Computed values

According to SG4, FrCsKLaI6 (space group F-43m) has an average volume per atom of 54 A^3/atom.
According to PBEsol, tetragonal CaRh4P3 (space group P4/mmm) has an average volume per atom of 15 A^3/atom.